First-principles data

| formula | symmetry | case | method | remark | energy relative to the Cm order [meV/atom] |
|---|---|---|---|---|---|
| BaSrY<sub>2</sub>O<sub>5</sub> | P-1, No. 2 | P-1 ordering, 100% unlike pairs | HSE | - | -2.271 |
| InGaAl₂N₃P | Imm2, no. 44 | - | GGA-PBEsol | - | 6.162 |
| MgCu<sub>2</sub>In<sub>2</sub>S<sub>5</sub> | Cm, No. 8 | - | PET-OMat-S (machine-learned potential) | - | 48.66 |
| PtPdSe<sub>3</sub>S | C2/m, No. 12 | P-1 ordering, 46% unlike pairs | LDA | doubtful: it includes the strain energy of another functional's geometry | -58.59 |